Calculated properties

[r²SCAN+rVV10] 2×1-reconstructed Ge(001), otherwise H-terminated, reaction SiH3Cl(g) → SiH2Cl* + H* (dissociative adsorption; SiH2Cl goes to the Ge atom and H to the Sn atom) at the two atoms of one dimer (bare Ge and bare Sn), 2.56 nm² surface cell: bond distance of the new Si-Ge bond in the product state = 2.37 Å, bond distance of the new H-Sn bond in the product state = 1.72 Å
[r²SCAN+rVV10] H-covered Si(001)-2×1, reaction GeH3SiH3(g) + H* → SiH3* + GeH4(g) (exchange with a surface group; the molecule's Si atom gives one of its own H atoms to the leaving group, and takes the surface's) at a surface Ge atom next to Si, 2.36 nm² cell: final-state Si–Ge bond length (new bond) = 2.37 Å, final-state Si–H bond length (new bond) = 1.48 Å